{"compound": "amorphous 1:1:2 indium-gallium-zinc oxide", "system": "O atom (bonded to 1 In, 1 Ga and 2 Zn; 2.91 Å from the defect) at an O vacancy holding one H (charge -1; as H on metal; the missing O was bonded to 1 In, 1 Ga and 2 Zn; nearest metals In at 1.7 Å, Zn at 2.1 Å, Zn at 2.2 Å, Ga at 2.6 Å and Ga at 3.5 Å)", "method": "HSE06 on r2SCAN geometries", "remark": "such values missed their lab check; a learned potential made the glass; metals trap two of the electrons, and in HSE06 such forms are almost never as stable as charge +1", "¹⁷O quadrupolar coupling constant C_Q [MHz]": 4.43}
{"compound": "an extra La atom in amorphous W64B20N16", "system": "relaxed from the largest voids, mean over sites", "method": "r2SCAN meta-GGA", "remark": "a learned potential made the glass", "net Bader charge on La in the relaxed resting position [e]": 1.48, "Bader volume of La at its equilibrium site [Å³]": 18.1, "magnetic moment of La at rest [μ_B]": 0, "relaxed NN distance around La [angstrom]": 2.42}